Computed values

A neutral silicon-site vacancy (V_Si) in tungsten disilicide (WSi2) in I4/mmm (removed Si referred to the pure element) was studied in r2SCAN (remark: not checked against measurements; vacancy energies converge slowly with the cell's size in this crystal), where its formation energy equals 1.92 eV.